Simulation summary

Calculations on CuCrVS4 (Imma) with r2SCAN yield a states at the Fermi level of 0.33 per eV per atom.
Calculations on Ca7Pt2Ag2 (Imm2) with r2SCAN yield a mean Bader charge (Ca) of 1.27 e, a mean Bader charge (Pt) of -2.62 e and a mean Bader charge (Ag) of -1.83 e.
With r2SCAN, we obtain for trigonal LaCeCu2Ge2 (P-3m1, #164) an electrons per atom (filled shells, Ge 4p) of 3.3 and a band centre from the Fermi level (filled shells, Ge 4p) of -2.23 eV.
Calculations on Gd3NbO4S3 (Pna21) with HSE06 yield a calculated band gap of 3.41 eV.
Calculations on Ag2GeTe3 (Imm2) with r²SCAN+rVV10 yield a states at the Fermi level of 0.17 per eV per atom.
With HSE06, we obtain for tetragonal CaFeAsF a calculated band gap of 1.12 eV.
With r2SCAN, we obtain for hexagonal YbAuIn (P-62m, #189) an absorption of a small sphere in water (400 to 700 nm) of 20 μm²/μm³ and an absorption of a small sphere in water (700 to 1350 nm) of 5.5 μm²/μm³.
With r²SCAN+rVV10, we obtain for trigonal KHgScCl6 (P-31c, #163) a mean Bader basin volume (K) of 21.6 Å³, a mean Bader basin volume (Hg) of 19.8 Å³, a mean Bader basin volume (Sc) of 9.7 Å³ and a mean Bader basin volume (Cl) of 33.3 Å³.
With r²SCAN+rVV10, we obtain for tetragonal CsK2AgO2 (I4/mmm, #139) a quadrupole coupling size (O) of 5.51 MHz and a highest NQR line (O) of 1.65 MHz.
With r2SCAN, we obtain for monoclinic ScRuGa2 (P2_1/m, #11) a mean interband ε2 from 800 to 2500 nm of 28.
Calculations on orthorhombic Mg2Ag3Zn3 (Pmmm, #47) with r2SCAN yield a unscreened plasma energy of free electrons of 8.22 eV, a least unscreened plasma energy over polarisations of 7.92 eV, a lowest plasmon of 9.63 eV, a plasmonic quality −ε1/ε2 at 633 nm of 1.2, a sunlight absorbed by an opaque piece of 19 % and a daylight through a 10 nm film of 21 %.
With r2SCAN, we obtain for tetragonal Fe2MnAl (P4mm, #99) a mean Bader basin volume (Fe) of 13.6 Å³, a mean Bader basin volume (Mn) of 13.9 Å³ and a mean Bader basin volume (Al) of 10.1 Å³.
Calculations on monoclinic Ca2Cu3Ge2 (C2/m, #12) with r2SCAN yield an elastic constant (C11) of 130 GPa, an elastic constant (C12) of 48.2 GPa, an elastic constant (C13) of 32.6 GPa, an elastic constant (C22) of 147 GPa, an elastic constant (C23) of 43.3 GPa and an elastic constant (C33) of 121 GPa.
With r2SCAN, we obtain for Mn5Si3-type Y5Si3 a states at the Fermi level of 0.51 per eV per atom.
With HSE06, we obtain for trigonal TlInVBr6 (P-31c, #163) a calculated band gap of 2.55 eV.
Calculations on tetragonal MgZrPt6 (P4/mmm, #123) with r2SCAN yield a quadrupole coupling size (Zr) of 2.47 MHz and a highest NQR line (Zr) of 0.742 MHz.
Calculations on orthorhombic MgPt2Al5 (Immm, #71) with r2SCAN yield a width of hyperbolic range of 0.00 eV and a mean interband ε2 from 800 to 2500 nm of 35.
Calculations on orthorhombic Sr2ZnO3 (Pnma, #62) with r²SCAN + SOC yield a valence spin splitting of 0.00 meV, a valence spin splitting coefficient α of 0.00 eV Å, a conduction spin splitting of 0.00 meV and a conduction spin splitting coefficient α of 0.00 eV Å.
Calculations on hexagonal KLiCdH4 (P6_3, #173) with r2SCAN yield an electron effective mass of 1.10 electron masses.
Calculations on cubic PtIn7GeO8 (F-43m, #216) with r2SCAN yield a states at the Fermi level per eV per atom of its element (Pt 5d) of 0.056, a states at the Fermi level per eV per atom of its element (In 5s) of 0.19, a states at the Fermi level per eV per atom of its element (In 5p) of 0.096, a states at the Fermi level per eV per atom of its element (Ge 4s) of 0.007, a states at the Fermi level per eV per atom of its element (Ge 4p) of 0.002 and a states at the Fermi level per eV per atom of its element (O 2p) of 0.11.
With HSE06, we obtain for orthorhombic Ce2UN4 (Pbam, #55) a sizes of the largest moments within atomic spheres (Ce) of 0.90 μB.
With r²SCAN+U+rVV10, we obtain for PuTiCl6 (C2/m) an electrons per atom (filled shells, Pu 6d) of 1.8, an electrons per atom (filled shells, Pu 5f) of 5.3, a band centre from the valence band top (filled shells, Pu 5f) of -0.69 eV, an electrons per atom (filled shells, Ti 3d) of 2.4, a band centre from the valence band top (filled shells, Ti 3d) of -3.18 eV and an electrons per atom (filled shells, Cl 3p) of 5.4.
Calculations on hexagonal LuAgPb (P-62m, #189) with r2SCAN yield a formation energy of -0.36 eV per atom.
Calculations on tetragonal CoGaGe (P4/nmm, #129) with r2SCAN yield a reflectance (450 nm) of 42 %, a reflectance (550 nm) of 43 %, a reflectance (633 nm) of 43 % and a reflectance (650 nm) of 42 %.